Simulation summary

amorphous HfO2 film on a monolayer of WS2, W atom (bonded to 5 S at 2.37 to 2.40 Å; 2.4 Å from the defect's centre; 3.0 Å into the monolayer WS2 from the other interface) at an S vacancy (charge 0; 1.5 Å into the monolayer WS2 from the interface) in a stack
functional: r2SCAN ΔSCF on HSE06+D3(BJ) geometries
remark: atoms' shifts narrowly missed their lab check; one small model of the interface
W 4f core-level shift vs. the average line in pristine monolayer WS2: -0.08 eV